First-principles data

Within r2SCAN+rVV10, a proton bound to O at the 180° domain wall on (100) in polar orthorhombic (Pca21) ZrO2 (with the tetragonal pattern reversed and the polar layers in register, charge +1, defect at (0.25, 0.75, 0.25) of the non-polar parent's cell, 3-fold O site, one defect per 51 Å² of wall) (remark: not checked against measurements; uncorrected for its images' field, which can attract the wall) is found to have a binding energy of the defect to the domain wall, positive for attraction of 0.315 eV and a magnitude of the energy change of the defect from one domain to the other of 0.002 eV.
paired Sc_Al substituents at the 180° DW on (10-10) in wz-AlN (zigzag-type inversion domain wall (IDB*), charge 0, defect occupying (0.333, 0.667, 0) and (0.333, -0.333, 0) of the non-polar reference cell, one per 93 Å² of wall) was studied in r2SCAN+rVV10 (remark: not checked against measurements), where its binding energy of the defect to the domain wall, positive for attraction equals 0.099 eV and its magnitude of the energy change of the defect from one domain to the other equals 0.000 eV.
Within r2SCAN+rVV10, Ta-for-Al substitution at the (10-10) 180° domain wall of wurtzite-structure AlN (zigzag-type IDB*, defect charge state +2, defect coverage of one per 93 Å² of wall) (remark: not checked against measurements; uncorrected for its images' field, which can attract the wall) is found to have a binding energy of the defect to the domain wall, positive for attraction of 0.106 eV and a magnitude of the energy change of the defect from one domain to the other of 0.000 eV.
Within PBEsol on r2SCAN+rVV10 geometries, Al-for-Zn substitution at the (21-30) 180° domain wall of wurtzite-structure ZnO (IDB* with kinks 2.5 u.c. apart, migration step = shift of the existing kinks, q = +1, A_wall = 89 Å² per defect) (remark: not checked against measurements; uncorrected for its images' field, which can attract the wall) is found to have a binding energy of the defect to the domain wall, positive for attraction of 0.110 eV and a magnitude of the energy change of the defect from one domain to the other of 0.001 eV.
Ta-for-Hf substitution at the (010)-plane 180° ferroelectric domain wall in o-phase (Pca2_1) Hf0.5Zr0.5O2 (sign change of the tetragonal order parameter at a locally Pbca wall, polar sheets in register, layer-by-layer cation order along c, charge +1 defect at (x, y, z) = (0, 0, 0) of the nonpolar parent cell, one every 53 Å² of wall) was studied in PBEsol on r2SCAN+rVV10 geometries (remark: not checked against measurements; uncorrected for its images' field, which can attract the wall), where its binding energy of the defect to the domain wall, positive for attraction equals -0.005 eV and its magnitude of the energy change of the defect from one domain to the other equals 0.000 eV.
Within PBEsol on r2SCAN+rVV10 geometries, an Y_Hf–V_O pair at the 180° domain wall lying in the (100) plane of the polar o-phase (Pca2₁) of Hf0.5Zr0.5O2 (tetragonal distortion pattern retained, polar layers in registry, alternating cation planes along [001], q = +1, defect pair at fractional coordinates (0, 0, 0) and (0.25, -0.25, -0.25) of the nonpolar parent, 3-coordinate O site, 51 Å² of wall per pair) (remark: not checked against measurements; the wall slides freely from some places; the fixed cell favours places midway through a step; the wall is held partway through a step, so it depends on the defects' spacing; uncorrected for its images' field, which can attract the wall) is found to have a binding energy of the defect to the domain wall, positive for attraction of 0.530 eV.
an Al vacancy at the 180° domain wall on (10-10) in wurtzite AlN (zigzag-type IDB*, defect charge state -3, defect coverage of one per 93 Å² of wall) was studied in LDA on r2SCAN+rVV10 geometries (remark: not checked against measurements; uncorrected for its images' field, which can attract the wall), where its binding energy of the defect to the domain wall, positive for attraction equals 0.653 eV and its magnitude of the energy change of the defect from one domain to the other equals 0.000 eV.
Nb-site W at the (11-20) 180° domain boundary in R3c LiNbO3 (Y-type domain wall, defect charge +1, position (0, 0, 0) referred to the paraelectric parent's rhombohedral cell, one defect per 82 Å² in the wall plane) was studied in r2SCAN+rVV10 (remark: not checked against measurements; uncorrected for its images' field, which can attract the wall), where its binding energy of the defect to the domain wall, positive for attraction equals 0.000 eV and its magnitude of the energy change of the defect from one domain to the other equals 0.000 eV.
Li-site Ta at the (11-20) 180° domain boundary in R3c LiNbO3 (Y-type domain wall, defect charge +4, position (0.25, 0.25, 0.25) referred to the paraelectric parent's rhombohedral cell, one defect per 82 Å² in the wall plane) was studied in r2SCAN on r2SCAN+rVV10 geometries (remark: not checked against measurements; a deeper place may be missing; uncorrected for its images' field, which can attract the wall), where its binding energy of the defect to the domain wall, positive for attraction equals 0.073 eV.
Within HSE06 on r2SCAN+rVV10 geometries, Mg-for-Al substitution at the (21-30) 180° domain wall of wurtzite-structure AlN (IDB*, 1 kink/2½ cells, kinks shift with the DW step, ε_biaxial = +2% ⊥ polar axis, q = -1, 1 defect/82 Å² of DW) (remark: not checked against measurements; uncorrected for its images' field, which can attract the wall) is found to have a binding energy of the defect to the domain wall, positive for attraction of 0.099 eV and a magnitude of the energy change of the defect from one domain to the other of 0.000 eV.
Al in place of Zr at the 180° domain wall on (100) in polar orthorhombic (Pca21) ZrO2 (with the tetragonal pattern reversed and the polar layers in register, charge -1, defect at (0, 0, 0) of the non-polar parent's cell, one defect per 51 Å² of wall) was studied in LDA on r2SCAN+rVV10 geometries (remark: not checked against measurements; the wall slides freely from some places; the wall is held partway through a step, so it depends on the defects' spacing; uncorrected for its images' field, which can attract the wall), where its binding energy of the defect to the domain wall, positive for attraction equals 0.300 eV.
Within r2SCAN on r2SCAN+rVV10 geometries, a proton bound to O at the 180° domain wall on (110) in polar orthorhombic (Pca21) HfO2 (with the tetragonal pattern reversed and the polar layers in register, charge +1, defect at (0.25, 0.75, 0.25) of the non-polar parent's cell, 3-fold O site, one defect per 73 Å² of wall) (remark: not checked against measurements; uncorrected for its images' field, which can attract the wall) is found to have a binding energy of the defect to the domain wall, positive for attraction of 0.155 eV and a magnitude of the energy change of the defect from one domain to the other of 0.001 eV.
Within HSE06 on r2SCAN+rVV10 geometries, Nb-for-Hf substitution at the (010)-plane 180° ferroelectric domain wall in o-phase (Pca2_1) HfO2 (Pbca-type wall (tetragonal X2⁻ mode changes sign, polar layers in register), net charge +1, defect at fractional position (0, 0, 0) of the nonpolar parent, wall area 53 Å² per defect) (remark: not checked against measurements; uncorrected for its images' field, which can attract the wall) is found to have a binding energy of the defect to the domain wall, positive for attraction of -0.006 eV and a magnitude of the energy change of the defect from one domain to the other of 0.000 eV.
Si in place of Hf paired with a vacancy of O at the 180° domain wall on (010) in polar orthorhombic (Pca21) HfO2 (with the tetragonal pattern reversed and the polar layers in register, which is locally Pbca, charge 0, defect at (0, 0, 0) and (0.25, -0.25, -0.25) of the non-polar parent's cell, 3-fold O site, one defect per 53 Å² of wall) was studied in LDA on r2SCAN+rVV10 geometries (remark: not checked against measurements; the defect partly reverses its neighbours), where its binding energy of the defect to the domain wall, positive for attraction equals -0.020 eV and its magnitude of the energy change of the defect from one domain to the other equals 0.111 eV.
Ce in place of Hf at the 180° domain wall on (010) in polar orthorhombic (Pca21) HfO2 (with the tetragonal pattern reversed and the polar layers in register, which is locally Pbca, charge 0, defect at (0, 0, 0) of the non-polar parent's cell, one defect per 53 Å² of wall) was studied in r2SCAN+rVV10 (remark: not checked against measurements), where its binding energy of the defect to the domain wall, positive for attraction equals 0.018 eV and its magnitude of the energy change of the defect from one domain to the other equals 0.000 eV.
Within r2SCAN+rVV10, Mg_Al–O_N pair at the 180° (10-10) domain wall in wurtzite AlN (zigzag-type inversion domain wall (IDB*), charge 0, defect occupying (0.333, 0.667, 0) and (0.333, 0.667, -0.5) of the non-polar reference cell, one per 93 Å² of wall) (remark: not checked against measurements) is found to have a binding energy of the defect to the domain wall, positive for attraction of -0.029 eV and a magnitude of the energy change of the defect from one domain to the other of 0.510 eV.
Within LDA on r2SCAN+rVV10 geometries, Hf in place of Ga at the 180° domain wall on (21-30) in wurtzite GaN (an IDB* with a kink every 2½ cells, whose step moves those kinks, charge +1, one defect per 87 Å² of wall) (remark: not checked against measurements; uncorrected for its images' field, which can attract the wall) is found to have a binding energy of the defect to the domain wall, positive for attraction of 0.141 eV and a magnitude of the energy change of the defect from one domain to the other of 0.001 eV.
Within r2SCAN on r2SCAN+rVV10 geometries, In-for-Hf substitution at the (010)-plane 180° ferroelectric domain wall in o-phase (Pca2_1) Hf0.5Zr0.5O2 (sign change of the tetragonal order parameter at a locally Pbca wall, polar sheets in register, layer-by-layer cation order along c, charge -1 defect at (x, y, z) = (0, 0, 0) of the nonpolar parent cell, one every 53 Å² of wall) (remark: not checked against measurements; uncorrected for its images' field, which can attract the wall) is found to have a binding energy of the defect to the domain wall, positive for attraction of 0.032 eV and a magnitude of the energy change of the defect from one domain to the other of 0.000 eV.
Within HSE06 on r2SCAN+rVV10 geometries, Li in place of Zn at the 180° domain wall on (11-20) in wurtzite ZnO (the armchair inversion boundary, charge -1, one defect per 116 Å² of wall) (remark: not checked against measurements; uncorrected for its images' field, which can attract the wall) is found to have a binding energy of the defect to the domain wall, positive for attraction of 0.025 eV and a magnitude of the energy change of the defect from one domain to the other of 0.001 eV.
Ti-for-Hf substitution at the (100)-plane 180° ferroelectric domain wall in o-phase (Pca2_1) Hf0.5Zr0.5O2 (with the tetragonal pattern reversed and the polar layers in register, cations ordered in planes that alternate along c, charge 0, defect at (0, 0, 0) of the non-polar parent's cell, one defect per 51 Å² of wall) was studied in HSE06 on r2SCAN+rVV10 geometries (remark: not checked against measurements; the wall slides freely from some places; the wall is held partway through a step, so it depends on the defects' spacing), where its binding energy of the defect to the domain wall, positive for attraction equals 0.146 eV.
Within PBEsol on r2SCAN+rVV10 geometries, Fe-for-Al substitution at the (10-10) 180° domain wall of wurtzite-structure AlN (zigzag-type IDB*, defect charge state 0, defect coverage of one per 93 Å² of wall) (remark: not checked against measurements) is found to have a binding energy of the defect to the domain wall, positive for attraction of 0.030 eV and a magnitude of the energy change of the defect from one domain to the other of 0.000 eV.
Si-for-Hf substitution at the (010)-plane 180° ferroelectric domain wall in o-phase (Pca2_1) Hf0.5Zr0.5O2 (no reversal of the tetragonal pattern, no shift between polar layers, [001]-ordered alternating cation planes, defect charge 0 e, site (0, 0, 0) in the nonpolar parent cell, areal defect density on the wall 1/(53 Å²)) was studied in r2SCAN+rVV10 (remark: not checked against measurements; the defect partly reverses its neighbours), where its binding energy of the defect to the domain wall, positive for attraction equals 0.987 eV and its magnitude of the energy change of the defect from one domain to the other equals 0.000 eV.
Hf in place of Zr at the 180° domain wall on (100) in polar orthorhombic (Pca21) ZrO2 (with the tetragonal pattern reversed and the polar layers in register, charge 0, defect at (0, 0, 0) of the non-polar parent's cell, one defect per 51 Å² of wall) was studied in HSE06 on r2SCAN+rVV10 geometries (remark: not checked against measurements), where its binding energy of the defect to the domain wall, positive for attraction equals 0.004 eV and its magnitude of the energy change of the defect from one domain to the other equals 0.000 eV.
Within r2SCAN+rVV10, C-for-N substitution at the (21-30) 180° domain wall of wurtzite-structure AlN (IDB*, 1 kink/2½ cells, kinks shift with the DW step, ε_biaxial = +4% ⊥ polar axis, q = -1, 1 defect/83 Å² of DW) (remark: not checked against measurements; uncorrected for its images' field, which can attract the wall) is found to have a binding energy of the defect to the domain wall, positive for attraction of 0.057 eV and a magnitude of the energy change of the defect from one domain to the other of 0.000 eV.